Computed values

Calculations on the reaction BCl* → B* + Cl* (decomposition of an adsorbed fragment; the group's Cl moves to a surface Si atom that is two bonds from its site) bridging the two atoms of one dimer (Si and Si) on otherwise clean pseudomorphic Si0.5Ge0.5(001)-2×1 on Si (−2.0% in-plane strain) (2.36 nm² cell) with r2SCAN+rVV10 (remark: one random arrangement of the alloy) yield a d_Cl-Si (new bond, final state) of 2.09 Å.